Computed values

Formula  Space group  Case  Theory  Remark  Result
gaseous SiF(OH)  -  name: fluoro(hydroxo)silicon  PBE0-D3(BJ)//ωB97X-D3(BJ)  not checked against measurements; more diffuse functions might bind the anion more; the ion is at best metastable  adiabatic electron affinity Eea 0.08 eV; vertical detachment energy (VDE) of the anion 0.32 eV
dissociative electron attachment to gas-phase WOF yielding O⁻ and WF  -  -  B2GP-PLYP-D3(BJ)//ωB97X-D3(BJ)  not checked against measurements  thermodynamic threshold (T = 0 K) 6.58 eV
3-layer stack of WSi2N4 in AbBcBbA BcCaCcB CbBaBbC stacking  -  sites lettered from the bottom, anions in capitals  LDA  not checked against measurements; the LDA lacks long-range dispersion  interlayer binding energy per unit area per interface 11.23 meV Å⁻²
rhodium  Fm-3m, #225  suspended (100)-oriented film, 1.14 nm in thickness,, 6 atomic layers, with 6.9 H atoms/nm² adsorbed in an ordered layer on the top face, 300 K, current along [011]  PBEsol on rescaled r²SCAN geometries  not checked against measurements  ballistic electrical conductance per unit width with a rigid -0.2 eV shift of the Fermi level 21.6 G₀/nm; ballistic electrical conductance per unit width with a rigid -0.1 eV shift of the Fermi level 20.8 G₀/nm; ballistic electrical conductance per unit width with a rigid +0.1 eV shift of the Fermi level 20.7 G₀/nm; ballistic electrical conductance per unit width with a rigid +0.2 eV shift of the Fermi level 22.6 G₀/nm
Ti-doped β-Ga2O3 (C2/m, 4.17% of Ga sites substituted, 1.6×10²¹ cm⁻³)  -  periodic array of neutral dopants, site beside 6 O, at the undoped r2SCAN lattice, site symmetry m, no spin-orbit coupling  HSE06 on r²SCAN geometries  not checked against measurements  mean energy of the majority-spin Ti d level in the conduction band (above the valence band edge) 6.36 eV; bottom of the majority-spin Ti d level in the conduction band (above the valence band edge) 6.15 eV; top of the majority-spin Ti d level in the conduction band (above the valence band edge) 6.67 eV; filling of the majority-spin Ti d level in the conduction band 0.0 %; share on Ti of the majority-spin Ti d level in the conduction band 73 %
amorphous Al2O3 with 7.2 OH/nm²  -  reaction ethanedithiol → C2H5S2* + H* (by S-H scission; ethanedithiol = 1,2-ethanedithiol), 1.11 nm² cell, gas at 10 Pa  transition-state theory on optB88-vdW//r²SCAN+rVV10  r2SCAN+rVV10 missed its lab check on sticking probabilities; one patch of a glass that a learned potential made; the slab has a lower form; with estimated vibrations  log10 of the first-order rate constant for reaction of the adsorbed species, in s⁻¹, at 250 °C 4.9
bare NiAl(110)  -  surface Ni atom (bonded to 6 Al and 4 Ni, and to S of the adsorbate; 0.1 Å above the adsorbate-free surface's top heavy atom) beside intact adsorbed MeSH, coverage 1.08 per nm²  PBEsol ΔSCF on r²SCAN+rVV10 geometries  its lab check passed, but had no case like this  Fermi-referenced Ni 2p3/2 XPS binding energy calibrated to a single measured peak 852.79 eV; binding energy offset of the nickel 2p3/2 photoemission peak from the substrate's own peak -0.08 eV
Cu  Fm-3m  solute Sn on the (100) surface, unreconstructed, with the step along [011], on the vicinal (9 -1 1) surface with terraces 11.4 Å wide, one Sn per 7.6 Å of step  RPBE on rescaled PBEsol geometries  not checked against measurements  step binding energy (most stable step site vs. most stable terrace site, positive if the step is favored) 0.10 eV; step energy change Δβ per unit length (Sn moved from terrace to step) -12 meV/Å; log₁₀ of the step/terrace Boltzmann population ratio per site at 25 °C (lowest-energy site of each, dilute limit) 1.6; log₁₀ of the step/terrace Boltzmann population ratio per site at 200 °C (lowest-energy site of each, dilute limit) 1.0; log₁₀ of the step/terrace Boltzmann population ratio per site at 400 °C (lowest-energy site of each, dilute limit) 0.7
β-Si3N4(0001) slab terminated by 6.0 NH2 and 6.0 NH per square nanometer of surface  -  Si atom (in Cl2HSi; bonded to H and 2 Cl, and to N of the surface) of the adsorbed product of the step N-H* + SiHCl3 → N-SiHCl2* + HCl, coverage 0.67 per nm²  r²SCAN+rVV10  the product may have lower forms  Si-H bond distance 1.47 Å; d_min(Si–Cl) 2.06 Å; length of the longest silicon–chlorine bond 2.07 Å; Si–N bond length to the surface 1.67 Å; vertical distance above the highest heavy atom of the adsorbate-free surface 1.6 Å
TaN(001)/a-SiO2/TaN(001) (+4.0 O/nm²)  -  Si atom (bonded to 4 O at 1.61 to 1.65 Å; 5.5 Å into the amorphous SiO2 from the electrode's outer plane) in a stack  r²SCAN ΔSCF  atoms' shifts narrowly missed their lab check; one small model of the interface; the oxide's binding energies are probably too high  XPS binding energy of Si 2p with respect to the Fermi level, calibrated to a single experimental line 103.82 eV
an O vacancy in amorphous In-Zn oxide (In:Zn = 2:1)  -  Fermi level at the conduction band minimum, against ½O2  DD-PBE0  a learned potential made the glass; not checked against measurements  site-to-site variation (standard deviation) of ΔHf for the defect with charge +2 0.48 eV
monoclinic (P21/c) Hf0.5Zr0.5O2 with Gd on 18.8% of the cation sites and compensating vacancies on 4.69% of the O sites  -  stress-free, one quasi-random Hf13Zr13Gd6O61 cell  HSE  not checked against measurements  shortest lattice parameter of the pseudocubic cell 5.220 Å; intermediate axis length of the pseudocubic unit cell 5.230 Å; longest cell edge in the pseudocubic setting 5.359 Å